{"compound": "In7GaAs5Sb3", "space_group": "Pm", "system": "neutral In vacancy (site 7 of 7), 32-atom cell", "method": "DFT (r2SCAN)", "mean outward relaxation of the nearest neighbours around the defect [angstrom]": -0.632, "maximum host-atom displacement Δr_max [angstrom]": 2.491}
{"compound": "ScHf3Zn8", "space_group": "No. 156", "system": "neutral vacancy on the zinc sublattice (site 2 of 4), 36-atom host supercell", "method": "DFT (r2SCAN)", "mean outward relaxation of the nearest neighbours around the defect [angstrom]": -0.042, "maximum host-atom displacement Δr_max [angstrom]": 0.100}